{"formula": "gaseous RhCp(vtms)(CO)", "case": "name: carbonyl(cyclopentadienyl)(vinyltrimethylsilane)rhodium", "xc": "ωB97X-D3(BJ)", "minimum Rh–C distance between central atom and ligand [Å]": 1.843, "max. central atom-ligand distance d(Rh-C) [Å]": 2.308, "C–Rh–Cg angle (Cg = Cp ring centroid) [degrees]": 133, "C-Rh-vtms angle [degrees]": 90, "Cp-Rh-vtms angle [degrees]": 137}